When olivine-type Ca<sub>2</sub>SnS<sub>4</sub> (T/K = 300) is calculated with r2SCAN+rVV10, the percentage ratio of third-order to harmonic forces under classical thermal sampling is 20, the 4ph percentage of the scattering rate of heat-carrying modes is 8 and the coherence contribution to lattice thermal conductivity in percent is 7.